DFT results

PBE0-D3(BJ)//ωB97X-D3(BJ) run on gas-phase dissociative electron attachment e⁻ + GaMe3(NHMe2) → GaMe3⁻ + HNMe2 (remark: not checked against measurements) finished: thermochemical threshold energy at 0 K = 0.96 eV
ωB97M-V//ωB97X-D3(BJ) run on gas-phase dissociative electron attachment e⁻ + AlMeEt → AlMe + C2H5⁻ (remark: not checked against measurements) finished: thermochemical threshold energy at 0 K = 1.76 eV
ωB97M-V//ωB97X-D3(BJ) run on the gas-phase ion-pair formation e⁻ + Ni(CO)2(N2) → Ni(CO)2⁻ + N2⁺ + e⁻ (remark: not checked against measurements; the double hybrid and the other functionals disagree) finished: thermochemical threshold energy at 0 K = 16.00 eV
PBE0-D3(BJ)//ωB97X-D3(BJ) run on gas-phase dissociative electron attachment e⁻ + BCl3(NMe3) → BCl3⁻ + NMe3 (remark: not checked against measurements) finished: thermochemical threshold energy at 0 K = 0.71 eV
PBE0-D3(BJ)//ωB97X-D3(BJ) run on gas-phase dissociative ionization e⁻ + SnCl2(OtBu) → SnCl(OtBu)⁺ + Cl + 2 e⁻ (remark: not checked against measurements) finished: thermochemical threshold energy at 0 K = 10.71 eV
ωB97M-V//ωB97X-D3(BJ) run on gas-phase dissociative ionization e⁻ + ZrMeCl → ZrMe⁺ + Cl + 2 e⁻ (remark: not checked against measurements; a ground state's spin is unsure) finished: thermochemical threshold energy at 0 K = 11.36 eV
CCSD(T)//ωB97X-D3(BJ) run on RhOCl⁻ formation by electron attachment to gas-phase RhOCl2 with loss of a neutral chlorine atom (remark: not checked against measurements; some of this molecule's thresholds have a large triples correction) finished: thermochemical threshold energy at 0 K = -0.05 eV
CCSD(T)//ωB97X-D3(BJ) run on gas-phase EI fragmentation pathway SiH(OSiH3) + e⁻ → [SiH]⁺ + SiH3O + 2e⁻ (remark: not checked against measurements) finished: thermochemical threshold energy at 0 K = 13.25 eV
B2GP-PLYP-D3(BJ)//ωB97X-D3(BJ) run on gas-phase dissociative ionization e⁻ + SiH3Me → SiH3 + CH3⁺ + 2 e⁻ (remark: not checked against measurements) finished: thermochemical threshold energy at 0 K = 13.45 eV
ωB97M-V//ωB97X-D3(BJ) run on gas-phase electron-impact dissociative ionization MoOClI + e⁻ → Cl⁺ + MoOI + 2e⁻ (remark: not checked against measurements) finished: thermochemical threshold energy at 0 K = 17.43 eV
CCSD(T)//ωB97X-D3(BJ) run on gas-phase electron-impact dissociative ionization GaH(OH2) + e⁻ → H2O⁺ + GaH + 2e⁻ (remark: not checked against measurements) finished: thermochemical threshold energy at 0 K = 12.77 eV
B2GP-PLYP-D3(BJ)//ωB97X-D3(BJ) run on gas-phase electron-impact dissociative ionization LaCl2 + e⁻ → Cl⁺ + LaCl + 2e⁻ (remark: not checked against measurements; a ground state's spin is unsure) finished: thermochemical threshold energy at 0 K = 18.13 eV
r2SCAN-D4//ωB97X-D3(BJ) run on gas-phase ion-pair formation e⁻ + CrO2H(OiPr) → Cr(O)H(OiPr)⁺ + O⁻ + e⁻ (remark: not checked against measurements; the double hybrid and the other functionals disagree) finished: thermochemical threshold energy at 0 K = 12.38 eV
r2SCAN-D4//ωB97X-D3(BJ) run on SiHBr⁺ formation from gas-phase SiHFBr (e⁻ + SiHFBr → SiHBr⁺ + F + 2e⁻) (remark: not checked against measurements) finished: thermochemical threshold energy at 0 K = 14.11 eV
B2GP-PLYP-D3(BJ)//ωB97X-D3(BJ) run on gas-phase ion-pair formation e⁻ + ZrF4(NMe3) → ZrF3(NMe3)⁺ + F⁻ + e⁻ (remark: not checked against measurements) finished: thermochemical threshold energy at 0 K = 8.90 eV
PBE0-D3(BJ)//ωB97X-D3(BJ) run on the gas-phase dissociative electron attachment e⁻ + GaH3(NMe3) → GaH3⁻ + NMe3 (remark: not checked against measurements) finished: thermochemical threshold energy at 0 K = 0.69 eV
r2SCAN-D4//ωB97X-D3(BJ) run on gas-phase dissociative electron attachment e⁻ + ZnH(OEt) → Zn(OEt) + H⁻ (remark: not checked against measurements) finished: thermochemical threshold energy at 0 K = 2.69 eV
CCSD(T)//ωB97X-D3(BJ) run on the gas-phase ion-pair formation e⁻ + ZrEtCl2 → ZrCl2⁻ + C2H5⁺ + e⁻ (remark: not checked against measurements) finished: thermochemical threshold energy at 0 K = 9.54 eV
CCSD(T)//ωB97X-D3(BJ) run on gas-phase electron-impact dissociative ionization V(SiH3)Cl3 + e⁻ → Cl⁺ + V(SiH3)Cl2 + 2e⁻ (remark: not checked against measurements; some of this molecule's thresholds have a large triples correction) finished: thermochemical threshold energy at 0 K = 16.53 eV
PBE0-D3(BJ)//ωB97X-D3(BJ) run on gas-phase DEA reaction e⁻ + VH → V⁻ + H (remark: not checked against measurements) finished: thermochemical threshold energy at 0 K = 2.04 eV
r2SCAN-D4//ωB97X-D3(BJ) run on the gas-phase ion-pair formation e⁻ + ZnMeI → ZnMe⁺ + I⁻ + e⁻ (remark: not checked against measurements) finished: thermochemical threshold energy at 0 K = 7.90 eV
PBE0-D3(BJ)//ωB97X-D3(BJ) run on MoBr4⁻ formation by electron attachment to gas-phase MoClBr4 with loss of a neutral chlorine atom (remark: not checked against measurements) finished: thermochemical threshold energy at 0 K = -0.96 eV
B2GP-PLYP-D3(BJ)//ωB97X-D3(BJ) run on the gas-phase dissociative ionization e⁻ + GeH2(NH2) → GeH(NH2) + H⁺ + 2 e⁻ (remark: not checked against measurements) finished: thermochemical threshold energy at 0 K = 15.22 eV
r2SCAN-D4//ωB97X-D3(BJ) run on CH3CHCF3⁻ formation by electron attachment to gas-phase CF3CH2CH3 with loss of a neutral hydrogen atom, parent molecule: 1,1,1-trifluoropropane (remark: not checked against measurements) finished: thermochemical threshold energy at 0 K = 3.04 eV
B2GP-PLYP-D3(BJ)//ωB97X-D3(BJ) run on gas-phase dissociative ionization e⁻ + SiCpCl2 → SiCl2⁺ + Cp + 2 e⁻ (remark: not checked against measurements) finished: thermochemical threshold energy at 0 K = 10.87 eV
PBE0-D3(BJ)//ωB97X-D3(BJ) run on the gas-phase dissociative electron attachment e⁻ + Mo(CNMe) → Mo + CNMe⁻ (as loosely held pieces), CNMe: methyl isocyanide (remark: not checked against measurements; a ground state's spin is unsure) finished: thermochemical threshold energy at 0 K = 1.11 eV
ωB97M-V//ωB97X-D3(BJ) run on gas-phase electron-impact dissociative ionization SiF2(NH3) + e⁻ → NH3⁺ + SiF2 + 2e⁻ (remark: not checked against measurements) finished: thermochemical threshold energy at 0 K = 10.74 eV
CCSD(T)//ωB97X-D3(BJ) run on gas-phase electron-impact dissociative ionization ReO3Cl + e⁻ → O⁺ + ReO2Cl + 2e⁻ (remark: not checked against measurements; some of this molecule's thresholds have a large triples correction) finished: thermochemical threshold energy at 0 K = 19.40 eV
r2SCAN-D4//ωB97X-D3(BJ) run on the gas-phase dissociative ionization e⁻ + ZrMeCl2 → ZrMeCl + Cl⁺ + 2 e⁻ (remark: not checked against measurements; a ground state's spin is unsure) finished: thermochemical threshold energy at 0 K = 18.40 eV
ωB97M-V//ωB97X-D3(BJ) run on dissociative electron ionisation of an isolated TaH molecule into Ta⁺, neutral H and 2 outgoing electrons (remark: not checked against measurements; includes a large, rough spin-orbit shift; a ground state's spin is unsure; an atom's spin-orbit lowering may be too small) finished: thermochemical threshold energy at 0 K = 10.05 eV
PBE0-D3(BJ)//ωB97X-D3(BJ) run on gas-phase ion-pair formation e⁻ + nBuSH → nBu⁺ (rearranged) + SH⁻ + e⁻, parent molecule: 1-butanethiol (remark: not checked against measurements) finished: thermochemical threshold energy at 0 K = 7.93 eV
r2SCAN-D4//ωB97X-D3(BJ) run on gas-phase dissociative electron attachment e⁻ + Mo(NtBu)Me2 → Mo(NtBu)Me + CH3⁻ (remark: not checked against measurements) finished: thermochemical threshold energy at 0 K = 2.62 eV